ωB97M-V//ωB97X-D3(BJ) predicts that the gas-phase formation of Zn(C2H5)Cl and C2H6 from Zn(C2H5)2 and HCl by protonolysis has a ΔrH(298 K) of -170.9 kJ mol⁻¹, a Gibbs free energy of the products relative to the reactants at 100 °C and 1 bar of -170.0 kJ mol⁻¹, a Gibbs free energy of the products relative to the reactants at 200 °C and 1 bar of -169.9 kJ mol⁻¹, a Gibbs free energy of the products relative to the reactants at 300 °C and 1 bar of -169.7 kJ mol⁻¹ and a Gibbs free energy of the products relative to the reactants at 400 °C and 1 bar of -169.3 kJ mol⁻¹.
scalar-relativistic r2SCAN gives an isolated pair of neutral Cd and In atoms (lowest electronic state found, spin-unrestricted) a total spin squared ⟨S²⟩ at an interatomic distance of 0.35 Å of 3.77, a total spin squared ⟨S²⟩ at an interatomic distance of 0.4 Å of 0.76, a total spin squared ⟨S²⟩ at an interatomic distance of 0.45 Å of 0.77, a total spin squared ⟨S²⟩ at an interatomic distance of 0.5 Å of 1.75, a total spin squared ⟨S²⟩ at an interatomic distance of 0.6 Å of 0.76 and a total spin squared ⟨S²⟩ at an interatomic distance of 0.7 Å of 0.76.
r2SCAN+rVV10 gives the reaction O-H* + Si(nPr)(OMe)3 → O-Si(nPr)(OMe)2* + MeOH (Si(nPr)(OMe)3 = trimethoxy(propyl)silane) on model native oxide of W: a-WO3, 4.1 OH nm⁻² (1.46 nm² cell) (remark: one patch of a glass that a learned potential made) a d(Si–O) of the new bond in the product of 1.66 Å.
PBEsol predicts that an ordered alloy with Sn on 1 of 8 Si sites in Si in Fd-3m (neutral Si7Sn cell of symmetry P-43m, in shear on (111) along [11-2], other stresses relaxed) has a true shear stress at a shear strain of 21% of 5.16 GPa, a true shear stress at a shear strain of 24.5% of 5.31 GPa, a true shear stress at a shear strain of 26.4% of 5.34 GPa, a true shear stress at a shear strain of 28% of 5.34 GPa, a true shear stress at a shear strain of 29.8% of 5.17 GPa and a true shear stress at a shear strain of 31.5% of 4.92 GPa.
PBE0-D3(BJ) gives gaseous ZrCl3(OCH2CF3) a dipole moment of 2.51 D, a HOMO level of -9.42 eV, a calculated HOMO-LUMO energy gap of 7.28 eV, a zero-point energy (ZPE) of 134.4 kJ mol⁻¹, an entropy at 298 K and standard pressure of 487 J/(mol K) and a harmonic wavenumber of the strongest infrared band of 1226 1/cm.
r2SCAN+rVV10//rev-vdW-DF2 predicts that SiF2(CH3)2(a) → SiF(CH3)2(a) + F(a) on the W(110) facet (remark: the same calculation in rev-vdW-DF2 missed its lab check; DFT didn't follow the whole path) has an activation barrier relative to the adsorbed reactant of 0.28 eV and an Ea,app (from the gas-phase reactant) of -0.31 eV.
r2SCAN + T-matrix and Boltzmann transport predicts that a tin substitutional on silicon in beta-silicon nitride in P63/m, No. 176 (neutral, averaged over directions) (remark: this method missed its lab check; may not be converged in the phonon mesh; this method makes the pure crystal's conductivity far too high) has a lattice thermal conductivity at room temperature for a defect concentration of 1 × 10¹⁷ cm⁻³ of 204 W/m·K, a phonon heat conductivity for 1 × 10¹⁸ defects per cubic centimetre at room temperature of 194 W/m·K, a κph (T = 300 K, n_def = 1 × 10¹⁹ cm⁻³) of 148 W/m·K and a 300 K lattice thermal conductivity at a defect density of 1E20 cm-3 of 68.8 W/m·K.
a collision-limit estimate on CCSD(T)//PBE0-D3(BJ) gives the gas-phase reaction AlMe2(NHMe) → AlMe2 + NHMe (remark: not checked against measurements) an upper-limit estimate of log10(k∞ / s⁻¹) at T = 200 °C of -28.5, an upper-limit estimate of log10(k∞ / s⁻¹) at T = 300 °C of -20.3 and an upper-limit estimate of log10(k∞ / s⁻¹) at T = 400 °C of -14.5.
rev-vdW-DF2 gives a heterostructure of monolayer MoS2 on polar monolayer CuInP2Se6 (2×2 on 1×1 cells, the polar layer strained to fit, the polar layer's dipole towards MoS2, which lies on its side with the Cu) (remark: not checked against measurements) an interlayer binding energy per unit area of 19.29 meV Å⁻², an interlayer separation measured between the facing planes of atoms of 3.280 Å and a ΔV (vacuum above minus vacuum below) of 0.210 V.
scalar-relativistic Hartree-Fock predicts that a single gas-phase pair of neutral Rb and Ag atoms (lowest electronic state found, relative to the separate atoms) (remark: not checked against measurements) has an interatomic potential energy U(r) at r = 0.7 Å of 873.2 eV, an interatomic potential energy U(r) at r = 0.8 Å of 535.5 eV, an interatomic potential energy U(r) at r = 0.9 Å of 326.7 eV, an interatomic potential energy U(r) at r = 1 Å of 202.6 eV, an interatomic potential energy U(r) at r = 1.1 Å of 129.3 eV and an interatomic potential energy U(r) at r = 1.2 Å of 84.65 eV.
r²SCAN predicts that interstitial O in a-InGaZnO4 cooled at a rate of 270 K ps⁻¹ (at a site where it rests at charge 0 as a peroxide ion, with O bonded to In at 2.16 Å, In at 2.19 Å, Zn at 2.37 Å, and O bonded to Zn at 1.96 Å, Zn at 2.06 Å, Fermi level at the conduction band minimum, against ½O2) (remark: a learned potential made the glass; not checked against measurements, and a related check on crystals missed; one site in one model) has an E_form, charge state 0 of 0.55 eV and an E_form, charge state -2 of -0.97 eV.
r²SCAN predicts that an O atom (bonded to 2 In and 1 Ga; 2.56 Å from the defect) at interstitial H (charge -1; as a hydroxyl; nearest metals Ga at 2.5 Å, In at 2.6 Å, In at 2.8 Å, In at 2.9 Å and In at 3.0 Å) in amorphous InGaO_x (In/Ga = 1/1) (remark: not checked against measurements; a learned potential made the glass; metals trap two of the electrons, and in HSE06 such forms are almost never as stable as charge +1; includes a lasting rearrangement of the glass; without the cell's charged background, about 0.2 eV higher per unit of positive charge; with the core hole its sign may differ) has an O 1s XPS binding energy shift (initial-state approximation) referenced to the mean of all O sites in the defect-free film of -0.25 eV and a defect-induced initial-state shift in the O 1s binding energy of the same atom of 0.04 eV.
r2SCAN+rVV10 gives a surface O atom (bonded to Si, and to C of the adsorbate; 0.2 Å below the adsorbate-free surface's top heavy atom) beside reacted acetone (inserted into a surface Si-O bond) on dried amorphous SiO2, with strained, exposed Si and 1.4 free OH per nm² (coverage 0.69 per nm²) (remark: one small patch, and a learned potential made the glass; the surface is metastable, as it has a lower form; other products may be lower) a bond distance R(O–Si) of 1.61 Å and a substrate–adsorbate bond distance d(O–C) of 1.42 Å.
rev-vdW-DF2 predicts that Al(CH3CH(CH2)CH3)(acac)* dissociation into Al(acac)* and CH3CH(CH2)CH3* on Al/Ir-terminated IrAl(110) (acac: acetylacetonate) has an aluminum-carbon distance in the activated complex (bond being broken) of 3.16 Å, an absolute value of the transition-state imaginary frequency, frozen slab of 35 1/cm, a total net Bader charge of the adsorbed species in the TS geometry of 0.93 e and a ZPE difference between transition state and initial state of 0.02 eV.
a mean-field microkinetic model on optB88-vdW//rev-vdW-DF2 (worse than guessing on published processes) gives thermal atomic layer deposition of Ir on Ir(111) using IrH(PF3)4, O2 and H2, pulsed in that order (doses: 10 Pa for 2 s then 100 Pa for 10 s then 100 Pa for 10 s, with 5 s purges) (remark: this model missed its lab check; self-limited growth; growth that counts as self-limited may still rise with the dose) a net growth per cycle of iridium at a deposition temperature of 300 °C of 0.22 atoms/nm².
r²SCAN predicts that an In atom (bonded to 5 O; 3.76 Å from the defect) at an O vacancy holding two H (charge 0; as two H on metals; the missing O was bonded to 4 In; nearest metals In at 2.0 Å, In at 2.1 Å, In at 2.9 Å, In at 3.2 Å and In at 3.6 Å) in In2O3 in the amorphous phase (remark: not checked against measurements; a learned potential made the glass; the structure isn't a minimum in HSE06; with the core hole its sign may differ) has an In 1s XPS binding energy shift (initial-state approximation) referenced to the mean of all In sites in the defect-free film of 0.18 eV and a defect-induced initial-state shift in the In 1s binding energy of the same atom of 0.12 eV.